anatase TiO2, point defect Si_Ti, μi = μi(pure element) for every species by rev-vdW-DF2 with HSE06 band edges (remark: not checked against measurements) → formation energy with Fermi level in mid gap 1.76 eV, most stable charge with Fermi level in mid gap 0.00 e
CH3C_ads → CH2C_ads + H_ads on aluminum-terminated RuAl(100) by RPBE//rev-vdW-DF2 → activation barrier from the adsorbed reactant 0.79 eV
gaseous SnH3Et⁻, doublet, anion of: ethyltrihydridotin by ωB97X-D3(BJ) (remark: the ion is at best metastable) → shortest Sn-H distance (center to ligand) 1.762 Å, longest Sn-H distance (center to ligand) 1.897 Å, Sn-C distance (center to ligand) 2.202 Å, smallest C-Sn-H angle 91 degrees, largest C-Sn-H angle 101 degrees, smallest H-Sn-H angle 97 degrees
a-InGaZnO (In:Ga:Zn = 2:2:1), O atom (bonded to 2 In and 2 Ga at 1.95 to 2.29 Å), pristine, quenched model 7 by HSE06 on r2SCAN geometries (remark: such values missed their lab check; a learned potential made the glass) → quadrupole coupling C_Q of ¹⁷O 3.83 MHz
2H-WS2, point defect Mg_W by r2SCAN+rVV10 with HSE06 band edges (remark: such peaks were too low in GaN) → emission peak if radiative (hole capture at charge -2) 0.91 eV
inward hopping of H atoms at the NiAl(110) surface with Al/Ni termination, 1.4 × 10¹⁴ H atoms/cm², migration from the most favorable site no deeper than 2.15 Å to the most favorable one 2.15–4.3 Å deep by RPBE on rescaled rev-vdW-DF2 geometries (remark: not checked against measurements) → overall barrier (without zero-point energy) 0.58 eV
aqueous cleavage of the Si-O bond of Si(CH(CH3)2)(OH)2-OSiH3 (a cluster model of a low-k film or a silane's monolayer) by HF with H3O⁺, reactants plus 3 explicit H2O, preformed etchant complex conc. 1 M, associative mechanism, alt. to lowest path found by ωB97M-V/SMD//B3LYP-D4 (remark: this method missed its lab check) → Gibbs energy barrier at 25 °C (largest rise from the reactants or any minimum reached first) 70.9 kJ/mol
the gas-phase ion-pair formation e⁻ + GaHEt → GaH⁻ + C2H5⁺ + e⁻ by ωB97M-V//ωB97X-D3(BJ) (remark: not checked against measurements) → thermochemical threshold energy at 0 K 9.16 eV
clean (0001) surface of cobalt, Cl atom (in Cl4Mo; bonded to Mo, and to Co of the surface; one of 2 alike) of reacted MoCl5 (split into Cl4Mo (on Co) and Cl (on Co)), adsorbed at a surface density of 1.19 × 10¹⁴ per cm² by r2SCAN ΔSCF on r2SCAN+rVV10 geometries (remark: not checked against measurements; other products may be lower) → core-level Cl 2p3/2 binding-energy shift (relative to Cl bonded to H in gaseous HCl, after adding the adsorbate-free surface's work function) -4.13 eV, initial-state part of the Cl 2p3/2 shift (relative to Cl bonded to H in gaseous HCl, after adding the adsorbate-free surface's work function) 0.07 eV, final-state (screening) part of the Cl 2p3/2 shift (relative to Cl bonded to H in gaseous HCl, after adding the adsorbate-free surface's work function) -4.20 eV
Al(C2H5)Cl2 adsorbed on the Al-terminated θ-CuAl2(001) surface by detailed balance with unit sticking on optB88-vdW//rev-vdW-DF2 (remark: the same calculation in rev-vdW-DF2 missed its lab check on binding energies) → log10 of the desorption rate constant in s⁻¹ (200 °C) -0.7, log10 of the desorption rate constant in s⁻¹ (300 °C) 2.4, log10 of the desorption rate constant in s⁻¹ (400 °C) 4.6
divacancy formed by removing two neighbouring S atoms from the same plane of a free-standing 2H-MoS2 monolayer by HSE06 (remark: not checked against measurements) → formation energy when neutral (from α-S) 5.77 eV, formation energy when neutral (Mo-rich) 2.85 eV, formation energy when neutral (S-rich) 5.77 eV
InGaZnO4 in P2/m, monoclinic, F_O–N_O center, row-ordered Ga/Zn, charge state 0, at two O sites, one coordinated by 2 Ga (1.88–2.15 Å) and 2 Zn (1.97 Å), the other by 2 Ga (1.89–1.90 Å) and 2 Zn (1.99–2.34 Å) by r2SCAN → Bader charge of Zn (one atom 1.6 Å from the defect's centre) 1.30 e, Bader charge of Ga (one atom 1.8 Å from the defect's centre) 1.81 e, Bader charge of O (one atom 2.5 Å from the defect's centre) -1.30 e, Bader charge of O (one atom 2.7 Å from the defect's centre) -1.30 e, Bader charge of Ga (one atom 2.7 Å from the defect's centre) 1.96 e, Bader charge of O (one atom 2.8 Å from the defect's centre) -1.31 e
gaseous Mo(NCMe), name: (acetonitrile)molybdenum by B2GP-PLYP-D3(BJ)//ωB97X-D3(BJ) (remark: not checked against measurements) → vertical ionization energy 7.12 eV, adiabatic ionization energy (the cation is rearranged) 5.51 eV, vertical electron affinity 0.55 eV
gas-phase oxidative addition Ru(C2H5)Cp(CO) + NH3 → RuH(C2H5)(NH2)Cp(CO) by ωB97M-V//ωB97X-D3(BJ) (remark: this method missed its lab check on transition metals' reaction enthalpies) → reaction enthalpy at 298 K 80.1 kJ/mol, Gibbs energy of reaction at 100 °C and 1 bar 136.5 kJ/mol, Gibbs energy of reaction at 200 °C and 1 bar 151.4 kJ/mol, Gibbs energy of reaction at 300 °C and 1 bar 166.1 kJ/mol, Gibbs energy of reaction at 400 °C and 1 bar 180.6 kJ/mol
amorphous Si3N4 with 4.3 NH2 and 4.3 NH per nm², carrying the product of N-H* + MoCl5 → N-MoCl4* + HCl, reaction MoCl4* + H2 → MoHCl3* + HCl, 1.16 nm² cell, gas at 10 Pa by transition-state theory on HSE06-D3(BJ)//r2SCAN+rVV10 (remark: not checked against measurements; its edge-sharing tetrahedra may be unusually reactive; one patch of a glass that a learned potential made; the precursor's own reaction is doubtful; the slab has a lower form) → Arrhenius activation energy of the reaction from the adsorbed state (250 °C) 1.00 eV, log10 of the rate constant of the reaction from the adsorbed state in s⁻¹ (250 °C) 0.0, log10 of the reaction probability per collision (250 °C) -12.5
pristine rutile SnO2(110) after substitution of 2 Cl for each of 3.1 O/nm², 1.29 nm^2 surface supercell by r2SCAN+rVV10 (remark: sensitive to the slab's thickness) → shift of the vacuum level from the unmodified surface (against the potential deep in the slab) 0.39 eV
N_O in amorphous In-Ga oxide (In:Ga = 3:1), O site with Ga–O = 1.97 Å and In–O = 2.12, 2.19, 2.32 Å before defect formation, EF = E_CBM, chemical potentials from ½N2 and ½O2 by HSE06 (remark: a learned potential made the glass; not checked against measurements, and a related check on crystals missed; one site in one model) → formation energy (charge +1) 5.28 eV, formation energy (charge -1) 4.64 eV
a-InGaZnO (In:Ga:Zn = 4:1:1), O atom (bonded to 2 In and 1 Ga; 2.93 Å from the defect) at an O vacancy (charge 0; the missing O was bonded to 3 In and 1 Ga; nearest metals Ga at 1.5 Å, In at 1.8 Å, In at 2.3 Å, In at 2.8 Å and In at 3.8 Å) by LAK on r2SCAN geometries (remark: such values missed their lab check; a learned potential made the glass) → quadrupole coupling C_Q of ¹⁷O 5.00 MHz
CCHCHC(O)CHC on Rh(111) by r2SCAN+rVV10//rev-vdW-DF2 (remark: the same calculation in rev-vdW-DF2 missed its lab check; the slab's lower magnetic state isn't used) → formation energy (against CH4(g), H2O(g) and H2(g)) 7.26 eV
gaseous Pd(acac)⁺, singlet, cation of: (acetylacetonato)palladium by ωB97X-D3(BJ) → zero-point energy 3.093 eV
otherwise Cl-passivated Si(001)-(2 × 1) surface, reaction C2H4(g) → C2H4* (addition to dangling bonds; one C atom bonds to each site) at the two atoms of one dimer (bare Si and bare Si), slab area 2.36 nm² per cell by HSE06-D3(BJ)//r2SCAN+rVV10 with a ωB97M-V cluster correction (remark: r2SCAN+rVV10 missed its lab check on barriers) → activation barrier (from the adsorbed state) 0.15 eV, transition-state energy (relative to the separated reactants) -0.83 eV, reverse barrier 1.82 eV
an isolated pair of neutral Be and Ag atoms, lowest electronic state found, classical scattering by the repulsive part of the potential, by centre-of-mass energy by scalar-relativistic PBE0 (remark: not checked against measurements) → momentum-transfer cross section (at 100 eV) 2.27 Å², momentum-transfer cross section (at 300 eV) 1.26 Å², momentum-transfer cross section (at 1000 eV) 0.555 Å², momentum-transfer cross section (at 3000 eV) 0.233 Å²
HfSiO4 in I41/amd, tetragonal, V_O–H_i center, charge 0, spin 1/2, about Cs symmetry, nucleus: Si with 4 O at 1.62 Å, 7.27 Å from the atom with the most spin by HSE06 (remark: this charge is never the stable one) → net spin on the atom (in its Voronoi cell) 0.003 electrons, net s spin on the atom (in its PAW sphere) 0.002 electrons, net p spin on the atom (in its PAW sphere) 0.002 electrons
gaseous GeCl(OEt), name: chloro(ethoxo)germanium by B2GP-PLYP-D3(BJ)//ωB97X-D3(BJ) (remark: not checked against measurements) → vertical ionization energy 10.16 eV, adiabatic ionization energy 9.48 eV, vertical electron affinity 0.39 eV, adiabatic electron affinity 0.76 eV, anion vertical detachment energy 1.18 eV
clean Si(001)-2×1, strained by +3.0% in its plane, neutral Ge atom on Si's site, 2.51 nm² cell by HSE06-D3(BJ)//r2SCAN+rVV10 (remark: r2SCAN+rVV10 missed its lab check) → segregation energy from the ninth atomic layer to the top atomic layer (negative if favourable) -0.28 eV, segregation energy from the ninth atomic layer to the second atomic layer (negative if favourable) -0.02 eV, segregation energy from the ninth atomic layer to the third atomic layer (between the dimer rows) (negative if favourable) -0.05 eV, segregation energy from the ninth atomic layer to the third atomic layer (under a dimer row) (negative if favourable) 0.07 eV, segregation energy from the ninth atomic layer to the fourth atomic layer (between the dimer rows) (negative if favourable) -0.04 eV, segregation energy from the ninth atomic layer to the fourth atomic layer (under a dimer row) (negative if favourable) 0.03 eV
gaseous SbO2, name: antimony dioxide by r2SCAN-D4//ωB97X-D3(BJ) (remark: not checked against measurements) → vertical ionization energy 10.26 eV, vertical electron affinity 3.17 eV, adiabatic electron affinity 3.38 eV, anion vertical detachment energy 3.27 eV
gas-phase reaction TaCl4(NHtBu) → TaCl4(NH2) + Me2C=CH2 by ωB97M-V//PBE0-D3(BJ) (remark: not checked against measurements) → reaction enthalpy at 298 K 61.5 kJ/mol, Gibbs energy of reaction at 298 K and 1 bar 10 kJ/mol, Gibbs energy of reaction at 500 K and 1 bar -27 kJ/mol, Gibbs energy of reaction at 700 K and 1 bar -64 kJ/mol
the reaction TiH(NH2)* → Ti(NH2)* + H* on N/Ti-terminated TiN(100) by RPBE//rev-vdW-DF2 → activation barrier from the adsorbed reactant 1.73 eV
MoSi2 in I4/mmm, tetragonal, freestanding 0.59-nm-thick (101)-oriented thin film, atomic layers: 6, termination: Si on Mo (both surfaces), as-cut outer layer spacing: 0.99 Å, adsorbate: H (ordered, top surface), coverage: 7.4 atoms/nm², temperature: 300 K, current direction: [1-1-1] by r2SCAN (remark: not checked against measurements) → ballistic conductance per width (Fermi level shifted by -0.2 eV) 2.16 G₀/nm, ballistic conductance per width (Fermi level shifted by -0.1 eV) 2.59 G₀/nm, ballistic conductance per width (Fermi level shifted by +0.1 eV) 2.92 G₀/nm, ballistic conductance per width (Fermi level shifted by +0.2 eV) 2.64 G₀/nm
α-Al2O3 in R-3c, Hf on Al's site, in its lowest form at each charge by HSE06 (remark: not checked against measurements) → relaxation volume (charge +1, Fermi level at the valence band top) 10.3 Å³, relaxation volume (charge +1, Fermi level at the conduction band bottom) 18.5 Å³, slope of the formation energy with tensile biaxial strain in the (001) plane (charge +1, Fermi level at the valence band top) -205 meV/%, slope of the formation energy with tensile strain under uniaxial stress along [100] (charge +1, Fermi level at the valence band top) -72 meV/%
bare platinum(111), reaction MoCl5 → MoCl4* + Cl* at a full inhibitor layer of aniline (bound by aniline → aniline*; 1.8 per nm²), less one molecule per cell,, simulation cell cross-section 1.67 nm² by r2SCAN+rVV10 → reacting Mo-Cl distance at the transition state 3.18 Å, reacting Mo-Pt distance at the transition state 2.48 Å, reacting Cl-Pt distance at the transition state 3.54 Å
an O vacancy near the interface of SiO2 on relaxed Si0.25Ge0.75(001), 0.1 Å into the Si0.25Ge0.75 from interface 1, total charge 0, reaction: Si-Si + H2O → Si-OH + H-Si by r2SCAN (remark: one path at one site in one model; only H's modes are counted; not checked against measurements) → zero-point correction to the forward barrier (with hydrogen) -0.163 eV, zero-point correction to the forward barrier (with deuterium) -0.115 eV, zero-point correction to the reverse barrier (with hydrogen) -0.062 eV, zero-point correction to the reverse barrier (with deuterium) -0.044 eV, zero-point correction to the reaction energy (with hydrogen) -0.101 eV, zero-point correction to the reaction energy (with deuterium) -0.071 eV